DFT results

Task: estimate the PBE0-D3(BJ)/SMD//B3LYP-D4 with no outer waters result for the aqueous-phase association [Ge(OH)4] + C2H4O2 ⇌ [Ge(C2H3O2)(OH)3(H2O)] (ligand, in any protonation state: acetate) (remark: not checked against measurements, and ωB97M-V/SMD's mean absolute error on binding constants is 8.1 log units).
Answer: log K value for the reaction at 25 °C -5.9